DFT results

Compound & Space group & System & Functional & Remark & Result \\
\hline
bixbyite indium sesquioxide & Ia$\bar{3}$ & defect pair of magnesium incorporated on the indium sublattice and germanium incorporated on the indium sublattice, charge +1, spin 1/2, on the In site with 6 O at a mean 2.18 Å and the In site with 6 O at a mean 2.19 Å, about C1 symmetry, nucleus: In with 6 O at 2.16 to 2.32 Å, 2.32 Å from the atom with the most spin & PBEsol on HSE06 geometries & a lower, rearranged state exists & quadrupole coupling eQVzz/h of ¹¹⁵In 158 MHz; net spin on the atom (in its Voronoi cell) -0.004 electrons \\
indium gallium zinc oxide & P2/m & rhenium incorporated on the gallium sublattice, Ga and Zn ordered in rows, charge +2, spin 1, about Cs symmetry, nucleus: In with 6 O at 2.13 to 2.25 Å, 3.69 Å from the atom with the most spin, mean of 2 alike & PBEsol on HSE06 geometries & the sign means little, as η is near 1 & quadrupole coupling eQVzz/h of ¹¹⁵In 150 MHz \\
monoclinic hafnium dioxide & - & defect pair of lanthanum incorporated on the hafnium sublattice and indium incorporated on the hafnium sublattice, charge -1, spin 1/2, about C1 symmetry, nucleus: In with 6 O at 2.08 to 2.26 Å, part of the defect, 2.69 Å from the atom with the most spin & r2SCAN on HSE06 geometries & this charge is never the stable one & quadrupole coupling eQVzz/h of ¹¹⁵In -82.6 MHz; net spin on the atom (in its Voronoi cell) -0.005 electrons \\